According to optB88-vdW, the (11$\bar{2}$0) facet of HfOTe (space group No. 156) (8.8 Å thick) (remark: doubtful: it includes the strain energy of another functional's geometry) has a surface energy σ of 0.42 J/m².

At the SevenNet-0 (machine-learned potential) level, the (0001) facet of Nb$_2$Mn (space group No. 164) (11.4 Å thick) shows a surface energy σ of 2.19 J/m².

According to DFT (r2SCAN), the (100) surface of ZrO2 (space group P42/nmc) (10.8 Å film) (remark: doubtful: the cells may differ in a second way, such as a distortion that only some of them made, so their differences needn't come from the stated change) has a surface energy σ of 1.26 J/m². When ZrO2 (tetragonal, P42/nmc) is measured, the mean surface energy is 0.9 J/m² (nanostructure, surface enthalpy, nanocrystalline samples, area from XRD crystallite size, oxide melt solution calorimetry).

According to DFT (r2SCAN), the (10-10) surface of C14 HfAl2 (space group P63/mmc) (4.5 Å film) has a surface energy σ of 1.84 J/m².

According to SCAN, the (11-20) surface of Al2PAs (space group R3m) (9.9 Å film) (remark: doubtful: it includes the strain energy of another functional's geometry) has a surface energy σ of 0.95 J/m².

At the DFT-PBE level, the (100) facet of Ga$_4$AlP$_2$As$_3$ (space group No. 119) (3.9 Å thick) (remark: doubtful: it includes the strain energy of another functional's geometry) shows a surface energy σ of 0.50 J/m².

At the AM05 level, the (0001) facet of chi-WCo$_3$ (6.1 Å thick) (remark: doubtful: it includes the strain energy of another functional's geometry) shows a surface energy σ of 3.43 J/m².

At the DFT (LDA) level, the (11$\bar{2}$0) facet of Cd$_2$ZnS$_2$Se (space group No. 156) (8.3 Å thick) (remark: doubtful: it includes the strain energy of another functional's geometry) shows a surface energy σ of 0.42 J/m².

According to MACE-MPA-0 (machine-learned potential), the (10$\bar{1}$0) facet of Hf$_2$ZrC$_3$ (space group No. 164) (11.4 Å thick) has a surface energy σ of 3.60 J/m².

At the DFT-PBE level, the (100) surface of La2Sb (space group I4/mmm) (4.7 Å film) shows a surface energy σ of 0.78 J/m².

According to DFT-PBE, the (010) facet of lautite (CuAsS) (3.8 Å thick) has a surface energy σ of 0.31 J/m².

According to MACE-MPA-0 (machine-learned potential), the (010) facet of Ga$_2$AlN$_3$ (space group No. 44) (4.8 Å thick) has a surface energy σ of 1.66 J/m².

According to DFT-PBEsol, the (100) facet of Sr$_2$TiSnO$_6$ (space group No. 87) (8.4 Å thick) has a surface energy σ of 1.15 J/m².

At the PET-OMat-S (machine-learned potential) level, the (0001) facet of D019 Mg$_3$Sn (15.6 Å thick) shows a surface energy σ of 0.49 J/m².

According to DFT-PBEsol, the (110) surface of Na2Se3 (space group Cmc21) (5.8 Å film) has a surface energy σ of 0.22 J/m².

According to DFT-PBE, the (100) facet of Al$_2$Cd (space group No. 139) (6.1 Å thick) has a surface energy σ of 0.69 J/m².